Simulation summary

amorphous-phase InGaZnO$_4$, O atom (bonded to 1 In and 2 Ga at 1.83 to 2.15 Å), sample 6, generated by quenching, no defect introduced by r²SCAN with semicore states (remark: such values missed their lab check; a learned potential made the glass) => ¹⁷O quadrupole coupling constant (C_Q) 5.44 MHz
Σ9 (771)/(-5-57)[1-10] asymmetric tilt grain boundary in diamond-cubic C by r²SCAN (remark: not checked against measurements) => W$_{sep}$ (perfect crystal, cleaved on the boundary planes) 10.45 J m-2
non-crystalline In–Ga–Zn oxide with [In]:[Ga]:[Zn] = 3:1:2, In atom (bonded to 5 O and 1 H; to 6 O without the defect; 1.96 Å from the defect) at an O vacancy holding one H (charge +1; as H on metal; the missing O was bonded to 2 In, 1 Ga and 1 Zn; nearest metals Zn at 1.8 Å, In at 2.0 Å, In at 2.1 Å, Ga at 2.8 Å and Ga at 3.5 Å) by LAK on r²SCAN geometries (remark: such values missed their lab check, which had only other elements; a learned potential made the glass) => ¹¹⁵In quadrupole coupling C_Q (eQV_zz/h) 202 MHz
IrAl in Pm$\bar{3}$m, unsupported 1.06-nm-thick nanosheet with (110) faces, made, 5-atomic-layer slab, ordered O adsorption on the top side at a coverage of 7.9 × 10¹⁴ atoms/cm², conduction along [1$\bar{1}$0] at 300 K by RPBE on rescaled r²SCAN geometries (remark: not checked against measurements) => G$_{ball}$/W 4.03 G₀/nm, area-specific ballistic conductance G$_{bal}$/A 0.291 ×10¹⁵ S/m², area-normalized ballistic conductance relative to bulk 0.907, conductivity ratio σ/σ$_{bulk}$ assuming equal, constant relaxation times 0.588, ballistic conductance ratio G/G$_{clean}$ (same crystallographic direction) 0.552
non-crystalline In–Ga–Zn oxide with [In]:[Ga]:[Zn] = 4:1:1, O atom (bonded to 4 In; 2.06 Å from the defect) at interstitial H (charge -1; as a hydroxyl; nearest metals Ga at 2.4 Å, In at 2.6 Å, In at 2.7 Å, In at 2.8 Å and In at 3.2 Å) by r²SCAN (remark: not checked against measurements; a learned potential made the glass; metals trap two of the electrons, and in HSE06 such forms are almost never as stable as charge +1; includes a lasting rearrangement of the glass; without the cell's charged background, about 0.2 eV higher per unit of positive charge; with the core hole its sign may differ) => O 1s binding energy shift in the initial-state approximation, relative to the O mean in the pristine film 0.77 eV, O 1s binding energy shift without final-state effects, relative to the same atom in the absence of the defect 0.08 eV
amorphous In-Zn oxide (In:Zn = 1:1), O atom (bonded to 4 In; 2.99 Å from the defect) at an O vacancy holding two H (charge 0; as two H on metals; the missing O was bonded to 4 In; nearest metals In at 2.1 Å, In at 2.1 Å, In at 2.3 Å, In at 2.5 Å and In at 3.5 Å) by r²SCAN (remark: such values missed their lab check; a learned potential made the glass; includes a lasting rearrangement of the glass) => ¹⁷O quadrupole coupling constant (C_Q) 1.70 MHz, EFG tensor asymmetry 0.75
the gas-phase dissociative electron attachment e⁻ + Ga(C5Me5)Me2 → Ga(C5Me5)Me⁻ (rearranged) + CH3 by ωB97M-V//ωB97X-D3(BJ) (remark: not checked against measurements) => reaction threshold energy from thermochemistry at 0 K 1.55 eV
Si in Fd$\bar{3}$m, cleavage fracture on a (111) plane decorated with Sn_Si substitutional defects, 1.95 Sn atoms/nm² (1 per 4 primitive in-plane cells), charge-neutral supercell, cleavage plane between atomic layers 2.36 Å apart, Sn in the crystal prior to cleavage by r²SCAN => QTAIM atomic charge q(Sn) 0.12 e, minimum Sn-Si distance 2.501 Å, length increase ΔL perpendicular to the sheet 0.11 Å
[Zn(CH$_5$N)(H$_2$O)$_5$]²⁺(aq), octahedral, singlet, ligand bound by 1 amine N; ligand, in any protonation state: methylamine by B3LYP-D4/C-PCM with no outer waters => O–H distance for the bond involving the most positive hydrogen atom 0.971 Å, zero-point energy 496.4 kJ/mol, zinc coordination number (CN) 6
adsorbed cyclo-C(CH$_3$)CH$_2$CH$_2$CH$_2$CH on the (111) surface of platinum by optB88-vdW//rev-vdW-DF2 (remark: the same calculation in rev-vdW-DF2 missed its lab check) => chemisorption or physisorption energy (negative if bound) -1.60 eV, formation energy relative to CH$_4$(g) and H$_2$(g) 3.64 eV
a-Ga-Zn-O (cation ratio Ga:Zn = 1:5), Zn atom (neighbours O at 1.93, 1.96, 2.00 and 2.03 Å; nearest metal Zn at 2.91 Å; 5.93 Å from the defect) at an O vacancy holding one H (charge 0; as H on metal; the missing O was bonded to 1 Ga and 2 Zn; nearest metals Ga at 1.6 Å, Zn at 2.1 Å, Zn at 2.9 Å, Zn at 3.1 Å and Zn at 3.5 Å) by HSE06 on r²SCAN geometries (remark: a learned potential made the glass; this form is never the stable one in HSE06) => local s spin magnetization inside the PAW sphere 0.001 electrons, p-electron spin moment of the atom within its PAW sphere 0.001 electrons, spin-up minus spin-down d occupation in the atom's PAW sphere 0.001 electrons
monoclinic ZrO2 in P21/c, interstitial C by G0W0 from r²SCAN + r²SCAN relaxation energies (remark: a lower state may be missing; an unsure finite-size correction; the host's gap may be too narrow; not converged with the cell's size; not checked against measurements) => transition level ε(+4/+2) measured from the VBM 2.22 eV
β-Ga$_2$O$_3$, carbon-hydrogen pair (C$_\text{O}$–H$_\text{i}$), charge -1, on the O site with 3 Ga at 1.84 to 1.94 Å, atom: O with 4 Ga at 1.83 to 2.19 Å, 2.8 Å from the defect by HSE06 ΔSCF on r²SCAN geometries (remark: such values missed their lab check) => O 1s core-level shift relative to the same site in the perfect crystal -0.93 eV, O 1s binding energy minus its site-averaged value in the defect-free lattice -0.83 eV
rock-salt YS in Fm-3m by HSE (remark: not checked against measurements) => Sharvin conductance per unit area through the (001) plane 0.702 ×10¹⁵ S/m², Sharvin conductance per unit area through the (110) plane 0.757 ×10¹⁵ S/m², Sharvin conductance per unit area through the (111) plane 0.777 ×10¹⁵ S/m², ⟨G/A⟩ in the ballistic limit, averaged over all plane normals 0.747 ×10¹⁵ S/m²
amorphous In-Ga-Zn oxide (In:Ga:Zn = 1:1:2), O atom (bonded to 1 In and 3 Zn; 3.40 Å from the defect) at interstitial H (charge -1; as a hydroxyl; nearest metals Zn at 2.4 Å, Zn at 2.5 Å, In at 2.7 Å, Zn at 2.8 Å and Zn at 3.3 Å) by LAK on r²SCAN geometries (remark: such values missed their lab check; a learned potential made the glass; metals trap two of the electrons, and in HSE06 such forms are almost never as stable as charge +1; includes a lasting rearrangement of the glass; the sign means little, as η is near 1) => ¹⁷O quadrupole coupling constant (C_Q) 1.81 MHz
HfO$_2$/Si(001), Hf atom (bonded to 5 O at 2.04 to 2.21 Å and 1 Si at 2.93 Å; 1.9 Å from the defect's centre; 2.5 Å into the amorphous HfO2 from the interface) at an O vacancy (charge 0; 0.9 Å into the amorphous HfO2 from the interface) in a stack by PBEsol ΔSCF on HSE06 geometries (remark: atoms' shifts narrowly missed their lab check; one small model of the interface; without the defect, a final state kept from drawing electrons into an empty level; the frozen core made Hf's shifts 21% too large in test molecules) => defect-induced shift in the Hf 4f binding energy of the same atom -0.14 eV, Hf 4f core-level shift in the initial-state approximation, with respect to the same atom in the absence of the defect 0.31 eV, final-state (screening) contribution to the Hf 4f binding energy shift relative to the same atom in the defect-free structure -0.45 eV
aqueous [Co(CHN4)(H2O)5]⁺, octahedral, quartet, ligand bound by 1 ring N; ligand, in any protonation state: tetrazolate by ωB97M-V/SMD//B3LYP-D4 with no outer waters => HOMO level -10.084 eV, orbital energy of the possibly diffuse LUMO 0.488 eV, continuum-model energy of solvation -386.7 kJ/mol, magnitude of the dipole moment with the center of mass as origin 16.57 D
the reaction Ru(CH3CH(CH2)CH3)F4* → RuF4* + CH3CH(CH2)CH3* on Al-terminated RuAl(100) by rev-vdW-DF2 (remark: this method missed its lab check; only an estimate, as no saddle converged) => E$_a$ from the adsorbed reactant 1.82 eV
a-SiO$_2$ with a surface OH coverage of 4.1 per nm², reaction O-H* + MoO2Cl2 → O-MoO2Cl* + HCl at a full inhibitor layer of hexamethyldisilazane (bound by SiMe3(NHSiMe3) + H* → SiC3H9* + SiC3H11N; 2.8 per nm²), less one molecule per cell,, 1.45 nm² slab cell, gas phase at 10 Pa by transition-state theory on r²SCAN+rVV10 (remark: not checked against measurements; one patch of a glass that a learned potential made; the slab has a lower form; with estimated vibrations) => k$_B$ T² d ln k/dT for the reaction from the adsorbed state at 400 °C 0.61 eV, log10 of the pre-exponential factor for the reaction from the adsorbed state in s⁻¹ at 400 °C 12.3, lg(k/s⁻¹) for the reaction starting from the adsorbed state, 400 °C 7.7, log10 of the back-reaction rate constant in s⁻¹ at 400 °C 9.0, Arrhenius desorption energy E$_{des}$ of the gaseous product, T = 400 °C 0.42 eV, log10 of the product desorption prefactor in s⁻¹ (400 °C) 15.1
gas-phase dissociative ionization e⁻ + SnMe2(OH) → SnMe(OH)⁺ + CH3 + 2 e⁻ by CCSD(T)//ωB97X-D3(BJ) (remark: not checked against measurements) => reaction threshold energy from thermochemistry at 0 K 9.53 eV
gaseous GaMeI, name: iodo(methyl)gallium by ωB97M-V//ωB97X-D3(BJ) => weight of Ga-centered 4s orbitals in the vertical-ionization hole orbital 28 %, weight of Ga-centered 4p orbitals in the vertical-ionization hole orbital 26 %, weight of I-centered 5p orbitals in the vertical-ionization hole orbital 20 %, weight of C-centered 2p orbitals in the vertical-ionization hole orbital 14 %, fraction of the vertically ionized orbital outside the occupied free-atom shells 7 %, rms radius of the orbital vacated by ionization without geometry relaxation 2.1 Å
gas-phase ionizing electron–HSCH$_2$CH$_2$SH collision yielding H + HSCHCH$_2$SH⁺ + 2e with the ion in a rearranged structure, parent molecule: 1,2-ethanedithiol by PBE0-D3(BJ)//ωB97X-D3(BJ) (remark: not checked against measurements) => reaction threshold energy from thermochemistry at 0 K 10.66 eV
a-TiO$_2$ with a surface OH coverage of 4.1 per nm², H2 adsorbed on a full inhibitor layer of acetic acid (bound by AcOH + OH* → C2H3O2* + H2O; 4.1 per nm²), lateral cell area: 1.46 nm² by transition-state theory on r²SCAN+rVV10 (remark: this method missed its lab check on layers' densities and losses; one patch of a glass that a learned potential made) => log10(k$_{des}$/s⁻¹) for molecular desorption at 350 °C 13.0, log10(k$_{des}$/s⁻¹) for molecular desorption at 450 °C 13.0
the gas-phase reaction B(OMe)3 + HF → BF(OMe)2 + MeOH by CCSD(T)//PBE0-D3(BJ) (remark: not checked against measurements) => enthalpy of reaction at 298 K -8.9 kJ/mol